| Compound | System | Functional | GeH$_2$ kinetic energy perpendicular to the surface at 14.8 fs [eV] | GeH$_2$ kinetic energy perpendicular to the surface at 29.8 fs [eV] | GeH$_2$ kinetic energy perpendicular to the surface at 49.3 fs [eV] | GeH$_2$ kinetic energy perpendicular to the surface at 80.8 fs [eV] | GeH$_2$ kinetic energy perpendicular to the surface at 137.8 fs [eV] | GeH$_2$ kinetic energy perpendicular to the surface at 223.3 fs [eV] |
|---|---|---|---|---|---|---|---|---|
| Si0.5Ge0.5(100)-(2×1), with one H on each dimer atom, then modified (added HF: 2.4 per nm²) | recoil ejection of GeH2 from the surface, kick along the outward normal to the group GeH2 as a whole, which has 1 Ge-Si and 1 Ge-Ge bonds to the surface and whose Ge lies 2.98 Å below the highest atom, 1.22 nm² cell at 0 K, one trajectory after a recoil of 5.64 eV | r2SCAN molecular dynamics | 4.74 | 3.23 | 1.67 | 0.54 | 0.20 | 0.11 |